Calculated properties

Within r2SCAN+rVV10, Ba2MnAuTe2F3 (Cm) is found to have a ρ of 6.22 g/cm^3, an E_coh per atom of 4.55 eV/atom and a N(E_F) of 0.102 per eV per atom.